Simulation summary

Q: What does DFT (LDA) give for hafnium diselenide (HfSe$_{2}$) [Pa$\bar{3}$, No. 205]?
A: The energy relative to the Pnma structure is 127.0 meV/atom.

Q: What does DFT-HSE06 give for CSe2 [Pna21] (remark: doubtful: it includes the strain energy of another functional's geometry)?
A: The energy relative to the Pnma structure is 0.15 meV/atom.

Task: estimate the SCAN result for carbon dioxide (CO$_{2}$) [Pnma, No. 62] (initial space group Pna21) (remark: doubtful: it includes the strain energy of another functional's geometry).
Answer: energy relative to the Pnma structure -0.03 meV/atom

Q: What does MACE-MPA-0 (machine-learned potential) give for ZrRuSi [Imm2]?
A: The energy relative to the Pnma structure is 248.7 meV/atom.

Task: estimate the vdW-DF-cx result for stannous chloride (SnCl$_{2}$) [P$\bar{3}$m1, No. 164].
Answer: energy relative to the Pnma structure 105.2 meV/atom

Q: What does WC give for B2 CaCd [Pm-3m] (remark: doubtful: it includes the strain energy of another functional's geometry)?
A: The energy relative to the Pnma structure is -48.29 meV/atom.

Q: What does DFT-HSE06 give for ZrMoSi [I4/mmm, No. 139] (remark: doubtful: it includes the strain energy of another functional's geometry)?
A: The energy relative to the Pnma structure is 92.89 meV/atom.

Q: What does RPA@r2SCAN give for bismuth (Bi) [P6$_{3}$/mmc, No. 194] (remark: doubtful: it includes the strain energy of another functional's geometry)?
A: The energy relative to the Pnma structure is 88.91 meV/atom.